Nb, S_Nb center; DFT-PBEsol (remark: this method makes the host too soft in shear; this method missed its lab check); biaxial strain coefficient of the defect formation energy ((110) plane, tensile positive), lowest value over all orientations -19 meV/%; largest (most positive or least negative) strain derivative of the formation energy among defect orientations, (110) biaxial tension 63 meV/%; ∂E_form/∂ε for [100] uniaxial loading with free lateral relaxation, tensile strain positive 14 meV/%